Simulation summary

Crystal	System	Functional	Remark	Result
zincblende Si₀.₅Ge₀.₅	migration of the C interstitial, an ordered alloy, path: the lowest for long-range travel, charge 0	GGA-PBEsol	not checked against measurements	lowest principal value of the elastic dipole difference, saddle point minus orientation-averaged ground state (positive = expansive) -9.6 eV; intermediate principal component of the activation elastic dipole, saddle point minus orientation-averaged ground state (positive if it expands the crystal) -0.5 eV; largest principal value of the saddle-point elastic dipole tensor relative to the orientationally averaged ground-state dipole tensor (positive for lattice expansion) 5.6 eV
bare Mo(110)	adsorbed product of the step Si2H6 → SiH3* + SiH3*, coverage 0.89 per nm²	r²SCAN on r²SCAN+rVV10 geometries	the product may have lower forms	work function (WF) of the surface with the adsorbed species 4.38 eV